HSE gives carbon in an interstitial position in elemental silicon (lowest-energy configuration for each charge state) (remark: a charge isn't stable at this strain) a strain-induced change in formation energy of the defect in charge state -1 with the Fermi level at the valence band maximum, most favourable orientation, (001) biaxial strain of +2% of -478 meV.
transition-state theory with Eckart tunneling on PW6B95-D3(BJ)//ωB97X-D3(BJ) gives the gas-phase reaction Hf(CH3O)3Cp + HOSiH2OSiH2OH → Hf(OSiH2OSiH2OH)(CH3O)3 + CpH (path: direct proton transfer from the second OH; second reactant: a molecular model of a pair of neighbouring silanols; surface modeled: silica) (remark: not checked against measurements) a log10 rate constant (cm3 molecule-1 s-1, 100 °C, high-P limit) of -17.7, a log10 rate constant (cm3 molecule-1 s-1, 200 °C, high-P limit) of -17.7, a log10 rate constant (cm3 molecule-1 s-1, 300 °C, high-P limit) of -17.6 and a log10 rate constant (cm3 molecule-1 s-1, 400 °C, high-P limit) of -17.6.
CCSD(T)//ωB97X-D3(BJ) predicts that the gas-phase dissociative ionization e⁻ + Se(NMe2)(OH) → Se(NMe2)⁺ + OH + 2 e⁻ (remark: not checked against measurements) has a thermodynamic threshold (T = 0 K) of 10.23 eV.
PBEsol at r2SCAN's lattice predicts that nitrogen in an interstitial position complexed with nitrogen in an interstitial position in monoclinic hafnium dioxide [P21/c, monoclinic] (charge +4, Ci symmetry, local vibrational mode: the 2nd highest of 5, shared by the defect's N and N) (remark: its lab check passed, but had no case like this) has a harmonic frequency ω of 974 cm-1.
HSE gives IrSn4 [Ccce] (r2SCAN structure, axes c < a < b) an areal ballistic conductance for transport normal to the (001) plane of 0.372 ×10¹⁵ S/m², an areal ballistic conductance for transport normal to the (100) plane of 0.383 ×10¹⁵ S/m², an areal ballistic conductance for transport normal to the (010) plane of 0.303 ×10¹⁵ S/m², an areal ballistic conductance for transport normal to the (110) plane of 0.387 ×10¹⁵ S/m², an areal ballistic conductance for transport normal to the (101) plane of 0.400 ×10¹⁵ S/m² and an areal ballistic conductance for transport normal to the (011) plane of 0.382 ×10¹⁵ S/m².
r2SCAN+rVV10 gives a regular Hf-O bond near the interface of amorphous HfO2 on amorphous InGa3Zn2O8 (1.6 Å into the amorphous HfO2 from interface 2, total charge 0, reaction: Hf-O + H2 → Hf-H + H-O) (remark: one path at one site in one model; not checked against measurements) an initial-state energy relative to the isolated neutral site and gas-phase H2 of 0.51 eV, a relative energy of the transition state (zero: separated neutral site and H2 gas molecule) of 1.40 eV and a final-state energy on the reaction path, measured from the unreacted neutral site and isolated H2 of 1.10 eV.
r2SCAN + T-matrix and Boltzmann transport gives Hf on Ga's site in zinc-blende GaP [F-43m] (charge +1, no free-carrier scattering, 1e20 defects/cm³) (remark: this method missed its lab check on dopants that give free carriers) a lattice thermal conductivity at 300 K with defect scattering from the mass difference only of 37.7 W/(m·K).
r2SCAN with a full core hole gives an O atom (neighbours In at 2.08 Å (which has 6 O), In at 2.16 Å (5 O), In at 2.26 Å (5 O), In at 2.26 Å (6 O)) in amorphous In-Ga-Zn oxide (In:Ga:Zn = 2:1:1) (defect-free, quenched sample 3, 1 eV broadening, energy scale calibrated to ZnO's measured peak) (remark: not checked against measurements; a learned potential made the glass) an O K-edge absorption intensity at the top of peak 1 of 3 (as a cross section) of 0.94 Mb, an O K-edge absorption cross section at the 2nd of 3 peaks of 0.74 Mb and an O K-edge absorption cross section at the 3rd of 3 peaks of 0.88 Mb.